Simulation summary

## IrTi3Zr2 (space group R-3m, No. 166)
HSE06 results
remark: doubtful: it includes the strain energy of another functional's geometry
formation energy per atom: -0.48 eV atom⁻¹

## Cu3Ni (space group Pm-3m, No. 221), lattice parameters set to PtCu3 values
WC results
mean density of states in a window of roughly ±0.2 eV centred on EF: 0.718 states/eV per atom
average vF: 3.711 10⁵ m/s
highest spin moment of any atom: 0.000 Bohr magnetons

## TiW2Ta (space group Imm2, No. 44)
r²SCAN results
volume per atom: 16.5 Å3/atom

## phi-In2Ag
SevenNet-l3i5 (machine-learned potential) results
formation energy per atom: -0.05 eV atom⁻¹

## Cu3CdZn2S6 (space group P3m1)
MACE-MPA-0 (machine-learned potential) results
elastic stiffness coefficient c44: 15.95 GPa
Poisson's ratio (Voigt–Reuss–Hill average): 0.354
polycrystalline longitudinal elastic wave velocity vl: 4.689 km/s
polycrystalline transverse sound velocity: 2.229 km/s
elastic-constant Debye temperature TD: 274.8 K

## TlBaLiSb2 (space group I-4m2, No. 119)
PBEsol results
compression modulus: 35 GPa

## AlBNP (space group Pmm2, No. 25), -1% (010) biaxial strain
PBEsol results
frequency of the lowest Γ-point optical mode (negative values denote imaginary frequencies): 269.1 cm⁻¹

## Ag2H6N2IBr (space group Pm, No. 6)
r²SCAN results
ε(0): 7.1

## CsCl-type cobalt monosilicide (space group Pm-3m, No. 221), [001] axis strained uniaxially by -0.5%
HSE12s results
frequency of the lowest Γ-point optical mode (negative values denote imaginary frequencies): 274.8 cm⁻¹

## Sn3S2BrCl (space group Cm), on the lattice of Pb3S2BrCl
r²SCAN results
calculated smallest direct gap: 1.200 eV

## Y4Se3SCl4 (space group Fmm2, No. 42), shear strain of +0.75% between the [100] and [001] directions
r2SCAN+D3(BJ) results
remark: without LO-TO splitting
ω_max(Γ): 281 cm⁻¹

## CdPt2La2 (space group C2/m, No. 12)
PBEsol results
mean density of states in a window of roughly ±0.4 eV centred on EF: 0.658 states/eV per atom
highest Gamma-point phonon wavenumber of the calculated cell: 158.6 cm⁻¹